Simulation summary

r2SCAN-D4/SMD//B3LYP-D4 gives the aqueous cleavage of the Ti-N bond of Ti(OH)3-NHTi(OH)3 (a cluster model of the oxidised surface of a nitride of Ti) by NH2OH (by its O) (3 additional explicit water molecules, 1 M etchant, pathway in which the metal first binds the incoming group) (remark: this method missed its lab check; includes the metal's uptake of water; the metal may hold too few waters; forms with a further bridge, which can be much lower, were left out) a free energy of the pre-reaction complex with respect to the isolated reactants at 25 °C of -26.4 kJ mol⁻¹, a free energy of intermediate 1 (bond not yet cleaved, new ligand other than water bound to the metal) at 25 °C with respect to the separated reactants of -16.1 kJ mol⁻¹, a ΔG(IM2) relative to isolated reactants (bond unbroken, new metal-bound group other than H₂O, T = 25 °C) of -46.7 kJ mol⁻¹ and a free energy of the product complex with respect to the isolated reactants at 25 °C of -118.0 kJ mol⁻¹.

transition-state theory on ωB97M-V//r2SCAN+rVV10 gives the reaction O-H* + Ti(NMe2)4 → O-Ti(NMe2)3* + HNMe2 (Ti(NMe2)4 = tetrakis(dimethylamido)titanium) on OH-terminated amorphous HfO2 (6.7 OH nm⁻²) (1.19 nm² periodic slab, gas held at 10 Pa) (remark: not checked against measurements; one patch of a glass that a learned potential made; other bonds change too) an Arrhenius-form activation energy for release of the gaseous product from the surface at 250 °C of 0.75 eV and a lg(k_des/s⁻¹) for gaseous product desorption, T = 250 °C of 12.1.

transition-state theory on optB88-vdW//r2SCAN+rVV10 (no better than guessing on published processes) gives the initial uptake of Hf(NO3)4 with no inhibitor on clean Cu(111) vs. amorphous TiO2 with 4.1 OH/nm² (precursor pressure of 10 Pa) (remark: r2SCAN+rVV10 missed its lab check on sticking probabilities; first steps on ideal surfaces, not a film's selectivity; one patch of a glass that a learned potential made; this approach missed its lab check on selectivity; uptake on Cu(111) may be too high) a lg of the substrate-to-substrate uptake rate ratio, Cu(111) divided by TiO2, T = 150 °C of 0.0, a lg of the substrate-to-substrate uptake rate ratio, Cu(111) divided by TiO2, T = 250 °C of 0.1 and a lg of the substrate-to-substrate uptake rate ratio, Cu(111) divided by TiO2, T = 350 °C of 0.2.

r2SCAN on r2SCAN+rVV10 geometries gives the reaction Si-O + HF → Si-F + H-O of one molecule with one Si-O bond in MgSiO3 with an amorphous structure (at a representative 1.62 Å Si–O bond, with the attacked Si coordinated by 4 O, and the leaving O by 1 Si and 2 Mg at 98° and 130° to that bond) (remark: not checked against measurements; a learned potential made the glass; other bonds change too; the search is unsure in glasses with a metal) a reactant complex energy with respect to the isolated molecule and the empty glass of -1.03 eV.

rev-vdW-DF2 predicts that the reaction H2* → 2 H* on Ni/Si-terminated NiSi(111) precovered with 2.6 Si per nm² (surface cell area 1.16 nm²) (remark: not checked against measurements) has a reaction energy relative to isolated adsorbed species, without coadsorbate interactions of -0.62 eV.

PBE0-D3(BJ) gives the gas-phase reaction TiCl4(PH3) → TiCl4 + PH3 (remark: not checked against measurements) a bond dissociation enthalpy at 298 K of 24.1 kJ mol⁻¹ and a reaction entropy at 298 K and 1 bar of 135 J/(mol K).

B2GP-PLYP-D3(BJ)//ωB97X-D3(BJ) gives the gas-phase dissociative electron attachment e⁻ + SiF(NH2) → SiF⁻ + NH2 (remark: not checked against measurements) an Eth (thermochemical, 0 K) of 3.81 eV.

B3LYP-D4/C-PCM predicts that the second transition state in the aqueous oxidation of the Ge-Si bond of Ge(OSiH3)2(SiH3)-SiH3 (a cluster model of SiGe under its native oxide) by H2O2 (3 further explicit waters, etchant at 1 mol/L, multistep oxidation; at this point: Ge-O forms, O-O breaks and 2 H transfers) has a Ge–Si_LG distance (LG: leaving group) of 3.141 Å, an imaginary frequency (absolute value) of 34 cm-1, an internuclear distance of the nascent Ge–O bond of 2.920 Å and an angle of the bond being formed to the leaving-group bond of 33 degrees.